Calculated properties

- 4H-CSi, iron replacing carbon, 4H, C(k) site, charge +1, 1 unpaired electron, Fe off-centre, akin to an interstitial–vacancy pair, carrier scattering omitted, 1×10²⁰ /cm³: r2SCAN + T-matrix and Boltzmann transport (remark: this method missed its lab check on dopants that give free carriers; the defect's scattering is probably a little low; leaves out scattering by the defect's spin or reorientation) mean phonon-defect scattering rate (2 THz) 0.83 ns⁻¹, mean phonon-defect scattering rate (3 THz) 9.0 ns⁻¹, mean phonon-defect scattering rate (4 THz) 250 ns⁻¹, mean phonon-defect scattering rate (6 THz) 200 ns⁻¹, mean phonon-defect scattering rate (8 THz) 170 ns⁻¹, mean phonon-defect scattering rate (12 THz) 150 ns⁻¹